Simulation summary

Crystal & Symmetry & Case & Functional & Remark & Result \\
\hline
TaSi$_2$ & P6$_2$22, hexagonal & phosphorus interstitial (P$_{\mathrm{i}}$), P2 partial pressure of 1 bar, provided no compound precipitates & r2SCAN & not checked against measurements & log10 of the solubility in P atoms per host atom (100 °C) -48.4; log10 of the solubility in P atoms per host atom (400 °C) -29.2; log10 of the solubility in P atoms per host atom (800 °C) -20.2 \\
SiH$_3$Cl on Si-terminated PtSi(011) (cell axes b < a < c) pre-covered with 6.3 Cl/nm² & - & 1.58 nm² surface supercell & rev-vdW-DF2 & this method missed its lab check on clean surfaces & adsorption energy (negative if bound) -0.26 eV; change in adsorption energy from the clean surface (positive if weaker) 0.06 eV \\
free-standing GeO$_2$ in the rutile structure (P42/mnm, (110) slab, thickness = 6 cation layers) & - & clean surface, 2×1 supercell & one-shot HSE06 on r2SCAN+rVV10 orbitals and geometries & this method missed its lab check; the k-mesh can miss a band edge & ionisation energy (from the bulk band edge, mean of both faces) 9.39 eV \\
GaN(0001) carrying 0.75 F per outermost Ga atom, with 1.0 N/nm² each replaced by 3 F & - & reaction N(surface) + 3/2 F2(g) → 3 F(surface) + 1/2 N2(g), surface unit cell of 1.05 nm² & RPBE//r2SCAN+rVV10 & not checked against measurements; a rebuilt layer, which a real surface needn't reach; the polar slab has an unscreened field & mean reaction energy (from zero up to this coverage) -9.10 eV \\
a-SiO$_2$ (4.1 OH/nm²) & - & band of the bend of OH bonded to Si (mixed with the motion of the slab's own bonds; the lower in wavenumber of 2 such; one mode per cell) at the reacting site before the step O-H* + SiH2I2 → O-SiH2I* + HI, 1.5 nm² supercell & r2SCAN+rVV10 & one small patch, and a learned potential made the glass; less sure, as it couples to atoms that were held & share of the named motion in the band 70 % \\
CH$_3$NCH–H bond-breaking step CH$_3$NCH$_2$* → CH$_3$NCH* + H* on Al-terminated D023-ZrAl$_3$(110) & - & - & rev-vdW-DF2 & this method missed its lab check & activation barrier from the adsorbed reactant 0.66 eV; energy of the transition state relative to the gas-phase reactant -0.93 eV \\
COOH* dissociation to CO* and OH* on the Si termination of ZrSi$_2$(021) (c < a < b setting) & - & - & harmonic transition-state theory on optB88-vdW//rev-vdW-DF2 & the same calculation in rev-vdW-DF2 missed its lab check on barriers; the barrier may be too low, as DFT didn't follow the whole path & log10 of the forward rate constant in s⁻¹ (200 °C) 7.9; log10 of the forward rate constant in s⁻¹ (300 °C) 9.0; log10 of the forward rate constant in s⁻¹ (400 °C) 9.9; log10 of the backward rate constant in s⁻¹ (300 °C, per site at unit coverages) 0.7 \\
one helium atom introduced into the amorphous Ta$_2$N structure & - & arithmetic mean over the sampled cells, lowest-energy position & r2SCAN & a most stable site has a host atom moved to another place, and a lower one may have been missed; a learned potential made the glass & distance from He to the nearest host atom 2.14 Å; coordination number of He 4.3 \\
F-covered Pd(111) at a coverage of 22.9 F atoms/nm², starting from the clean surface & - & removal of one surface atom as Pd(g), surface unit cell of 0.79 nm² & r2SCAN+rVV10 & not checked against measurements; a rebuilt layer, which a real surface needn't reach; an upper bound; r2SCAN+rVV10's magnetism here may be an artefact & removal energy (at the easiest site found, with any ligands taken from the surface) 4.51 eV \\
gas-phase ion-pair formation e⁻ + La(NH2)(OiPr)2 → La(OiPr)2⁺ + NH2⁻ + e⁻ & - & - & r2SCAN-D4//ωB97X-D3(BJ) & not checked against measurements & thermochemical threshold energy at 0 K 7.77 eV \\
pristine In$_{0.5}$Ga$_{0.5}$As (110) facet & - & surface As atom (bonded to 2 Ga and In, and to F of the adsorbate; 0.6 Å below the adsorbate-free surface's top heavy atom) beside reacted XeF2 (split into Xe (with no bond to the surface), F (on Ga) and F (on As)), coverage 0.69 × 10¹⁴ cm⁻² & r2SCAN on r2SCAN+rVV10 geometries & the alloy is an ordered stand-in; other products may be lower & Bader charge of As (ground state) 0.12 e; Bader charge of As (with the core hole, counting its charge) 0.09 e \\
a-In-Zn-O (cation ratio In:Zn = 1:2) & - & Zn atom (bonded to 5 O at 1.97 to 2.20 Å), melt-quench model no. 6, without defects & r2SCAN & such values missed their lab check; a learned potential made the glass & quadrupole coupling C_Q of ⁶⁷Zn 11.3 MHz; field-gradient asymmetry η 0.72 \\